[r2SCAN+rVV10] substrate-free alpha-Ga2O3 film (R-3c corundum) with (10-10) orientation and 7 layers of cations, indexed on a 5.0 × 5.0 × 13.4 Å cell, bare (remark: not checked against measurements): tensile (+) or compressive (−) surface stress along the cell's 4.99 Å axis = 1.62 N/m, surface stress perpendicular to the 4.99 Å cell edge (tensile positive) = 1.34 N/m, magnitude of the shear component of the surface stress along the 4.99 Å axis = 0.00 N/m